DFT results

At the r2SCAN+rVV10 level, the reaction N-H* + SiH3Cl → N-SiH3* + HCl on non-crystalline Si<sub>3</sub>N<sub>4</sub> with 4.3 surface NH<sub>2</sub> and 4.3 surface NH per square nanometer (1.16 nm² of surface per supercell) (remark: not checked against measurements; its edge-sharing tetrahedra may be unusually reactive; one patch of a glass that a learned potential made; the slab has a lower form) shows an E(separated products) − E(separated reactants) of 0.21 eV.
According to ωB97X-D3(BJ), gaseous HfBr(NMe2)⁺ (doublet, cation of: bromo(dimethylamido)hafnium) has a vibrational zero-point energy of 2.275 eV.
At the HSE06-D3(BJ)//r2SCAN+rVV10 level, the reaction O-GaEt2* + H2O → O-GaEt(OH)* + C2H6 (co-reactant's ligand exchange; following O-H* + GaEt3 → O-GaEt2* + C2H6; the grafted Ga is bonded to two O of the surface) on amorphous InGaZnO<sub>4</sub> surface with an OH density of 6.9 nm⁻² (slab model with a 1.16 nm² lateral cell) (remark: r2SCAN+rVV10 missed its lab check on barriers; a lower path may exist; one patch of a glass that a learned potential made) shows an E<sub>TS</sub> − E(separated reactants) of 0.55 eV and a reverse activation barrier measured from the adsorbed final state of 1.62 eV.
According to r²SCAN, a-InGaZnO (In:Ga:Zn = 2:2:1) with one O atom replaced by N (on a threefold-coordinated O site with Ga (1.85, 1.86 Å) and In (2.25 Å) neighbors in the pristine host) (remark: a learned potential made the glass; not checked against measurements, and a related check on crystals missed; one site in one model) has a (+1/-1) charge transition level above the VBM of 0.62 eV.
At the PBEsol level, LaAl [Cmcm] (r2SCAN structure, axes c < b < a) shows a ballistic conductance per unit area across the (111) plane of 0.246 ×10¹⁵ S/m².
At the r2SCAN+rVV10 level, TiCl4 adsorbed on a full inhibitor layer of butanethiol (bound by BuSH → C4H9S* + ½ H2; 5.6 per nm²) on pristine (100) surface of TiN (1.78 nm² of surface per supercell) (remark: not checked against measurements; the reference layer relaxed to a lower form) shows a ΔE<sub>ads</sub> for the molecularly adsorbed state (negative = stable) of -0.38 eV.
According to r2SCAN+rVV10, one N2 molecule in non-crystalline SiCN hydrogenated to 21 at.% H (cell formula Si<sub>46</sub>N<sub>32</sub>C<sub>26</sub>H<sub>28</sub>) (at the bottleneck in one periodic cell, closest contact 1.93 Å between N of the gas and H of the glass, opening centred 1.21 Å from the nearest atom of the undisturbed structure) (remark: not checked against measurements; the glass is a bond-switching model; for the intact gas, which may also react with the glass; the gas only turns or shifts at the saddle; the gas is partly an ion, which semilocal DFT favours) has a bottleneck energy of the easiest permeation path through the glass, relative to the permeant in vacuum of 4.41 eV, a migration energy E<sub>m</sub> (deepest site to the peak of the lowest-barrier path across the glass) of 4.66 eV and a ZPVE contribution to the permeation energy barrier of 0.08 eV.
At the r²SCAN level, C in an interstitial position in CoSi<sub>2</sub> (cobalt disilicide) [Fm-3m] (displacing one Co atom from its lattice site) shows a relaxation volume V<sub>rel</sub> calculated with a supercell of 192 lattice sites of 6.1 Å³, a minimum interatomic distance between the defect atom and Co of 2.07 Å and a Bader charge of the C defect atom of -2.18 e.
At the PBE0-D3(BJ) level, gaseous Fe(EtCp)2 shows a permanent electric dipole moment of 0.51 D, a highest occupied molecular orbital (HOMO) energy of -5.70 eV, a computed E<sub>gap</sub> (HOMO-LUMO) of 5.52 eV, a ZPE correction to the electronic energy of 744.6 kJ mol⁻¹, an entropy at 298 K and standard pressure of 488 J/(mol K) and a harmonic wavenumber of the most intense infrared absorption of 3126 cm⁻¹.
According to HSE06, chlorine substituting for selenium in a free-standing black-phosphorus-like puckered SnSe monolayer (remark: the defect holds the carrier little better than the perfect sheet does; the same atoms are lower as another defect; such values missed their lab check) has a (-1/-2) charge transition level above the VBM of 1.72 eV, a (-1/-2) charge transition level below the CBM of -0.12 eV and a (-1/-2) transition level referenced to vacuum of -3.05 eV.
At the PBEsol level, calcium-doped HfO<sub>2</sub> in the polar Pca2_1 phase, Ca on 6.25% of cation sites with compensating V_O on 3.12% of O sites (coherently strained (001) film, -2% biaxial, disorder represented by one Hf<sub>30</sub>Ca<sub>2</sub>O<sub>62</sub> quasirandom cell, single ferroelectric domain, 1-axis long, 3-axis parallel to the fluorite-referenced polarization) (remark: not checked against measurements) shows a C<sub>44</sub> of 86 GPa, a C<sub>55</sub> of 85 GPa and a C<sub>66</sub> of 122 GPa.
At the r2SCAN-D4//ωB97X-D3(BJ) level, the reactant complex of the gas-phase reaction HfCpCl3 + Si(OCH3)(OSiH3)3 → Hf(OSi(OSiH3)3)CpCl2 + CH3Cl (singlet; second reactant: a molecular model of a methoxy group; surface modeled: silica) (remark: not checked against measurements) shows a relative enthalpy at 298 K (vs. separated reactants) of -52.3 kJ mol⁻¹.